Simulation summary

BaAu10Bi [Pmmm]
functional: DFT (r2SCAN)
average atomic basin volume of barium from Bader analysis: 24.7 Å³
average atomic basin volume of gold from Bader analysis: 20.5 Å³
average atomic basin volume of bismuth from Bader analysis: 27.6 Å³

Mg₂Zr₂NiPtZn₂ [P-4m2, no. 115]
functional: DFT (r2SCAN)
average atomic basin volume of magnesium from Bader analysis: 5.6 Å³
average atomic basin volume of zirconium from Bader analysis: 14.9 Å³
average atomic basin volume of nickel from Bader analysis: 22.9 Å³
average atomic basin volume of platinum from Bader analysis: 29.2 Å³
average atomic basin volume of zinc from Bader analysis: 19.9 Å³